Calculated properties

Calculations on a neutral As vacancy in AsGa4P3 (Cmc2_1) (32-atom cell) with DD-PBE0 yield a calculated widest band gap in the vicinity of the Fermi level of 0.617 eV and a calculated energy gap between occupied and unoccupied states of 0.000 eV. Experiment gives GaP0.75As0.25 (alloy, F-43m) a band gap of 2.12 eV (300 K, indirect, single-crystal epitaxial film, optical measurement).
With hybrid DFT (HSE06), we obtain for Ga substituting for Al in AgZn2AlTe4 (silver zinc aluminum telluride) (I-42m) (1 in 4) (remark: doubtful: it includes the strain energy of another functional's geometry) a substitution energy of 0.38 eV.
Calculations on a (100) slab of intermetallic Co2Pt (Pnma) (5.1 Å film) with hybrid DFT (HSE06) yield a calculated E_g of 0.00 eV.
Calculations on a (110) slab of intermetallic ScNi2Zn (P4/mmm) (8.8 Å film) with hybrid DFT (HSE06) yield an average DOS within approximately ±0.2 eV of the Fermi level of 0.317 states/eV per atom.
Calculations on a (010) slab of intermetallic Zr2CoNi (P2_1/m) (8.0 Å film) with HSE12 yield a calculated E_g of 0.00 eV.
Calculations on a (111) slab of cubic F6GeK2 (14.2 Å film) with hybrid DFT (HSE06) yield a calculated E_g of 8.70 eV.
Calculations on a (11-20) slab of Mg2B (magnesium boride) (P-3m1) (7.8 Å film) with DFT (r2SCAN) yield an average nearest-neighbor distance of 2.387 Å, a film thickness t from the outermost nuclear positions of 6.675 Å and a min. internuclear distance of 1.601 Å.
Calculations on a (110) slab of intermetallic TaRuCoGa (F-43m) (8.5 Å film) with DFT (r2SCAN) yield a net magnetization of 0.23 μB per atom.